Calculated properties

Q: What does GGA-PBEsol give for a nanosheet of W₃S₅Se (+0.75% uniaxial strain along a shortest lattice vector) (remark: doubtful)?
A: The electron affinity is 3.64 eV.

Task: estimate the r²SCAN result for InGaAsCl (R3m).
Answer: hole mass (harmonic mean over directions) 0.294 m_e

Q: What does GGA-PBEsol give for palladium platinum telluride (PdPtTe₂) (P-3m1)?
A: The bulk modulus is 125 GPa.

Task: estimate the GGA-PBEsol result for scandium aluminum nitride (Sc₄Al₃N₇) (Cm).
Answer: formation energy -1.68 eV per atom

Task: estimate the DFT-LDA result for GeMoCSn (R3m).
Answer: volume 17.3 Å³ per atom

Task: estimate the RPBE result for the Ca-Cd-Sn compound CaCdSn₂ (P4/mmm) (+2.4% biaxial strain in the (001) plane, other dimensions held).
Answer: density of states within about 0.2 eV of the Fermi level 0.416 states/eV per atom

Task: estimate the GGA-PBE result for lead zirconium titanium oxide (Pb₃ZrTi₂O₉) (P4mm) (+2.4% uniaxial strain along [001]).
Answer: hole mass (harmonic mean over directions) 0.662 m_e, energy relative to the unstrained cell 0.486 meV/atom and uniaxial stress, positive in tension 0.466 GPa

Task: estimate the GGA-PBEsol result for ScGaN2 (P4/mmm) (-2.4% uniaxial strain along [100], other dimensions held).
Answer: calculated band gap 0.00 eV

Task: estimate the r²SCAN result for the Al-Mn-Ag compound Al₂MnAg (P4/mmm).
Answer: net magnetic moment 0.68 μB per atom

Task: estimate the GGA-PBE result for InYAs₂N₄ (P-4m2).
Answer: density of states within about 0.2 eV of the Fermi level 0.066 states/eV per atom

Task: estimate the GGA-PBE result for ordered Ga₀.₅Al₀.₅ (R-3m) (-3% biaxial strain in the (10-10) plane).
Answer: lattice constant a 3.070 Å, density 4.605 g/cm³, mean distance to the nearest neighbour 2.815 Å, shortest distance from Ga to its first shell of neighbours 2.815 Å, longest distance from Ga to its first shell of neighbours 3.070 Å and strain normal to the (10-10) plane 5.240 %

Task: estimate the GFN1-xTB (tight binding) result for ordered Ge₀.₆Si₀.₄ (R3m) (+3% biaxial strain in the (100) plane).
Answer: volume 24.3 Å³ per atom